Calculated properties

ωB97X-D3(BJ) predicts that gaseous Co(OAc)⁺ (quartet, cation of: (acetato)cobalt) has an E_ZPE of 1.402 eV, a lowest vibrational frequency in the harmonic approximation of 58 cm^-1 and a largest harmonic wavenumber of 3206 cm^-1.